DFT results

Formula, Symmetry, Method, Calculated bandgap energy [eV]
ZnZrF6 (zinc fluorozirconate), Fm-3m, r2SCAN, 6.8
CrIr2Ru6, C2/m, r2SCAN, 0.0
CsO4PbTa, P2_1/m, HSE06, 4.2
HfK2Li2S4, C2/m, HSE06, 2.4
HfZrMn4, R3m, r2SCAN, 0.0
Mg4MnN8Nb3, R-3m, r2SCAN, 0.0
K3Ce2PuSe6, C2/m, HSE06, 2.4
BFSe, P3m1, HSE06, 4.0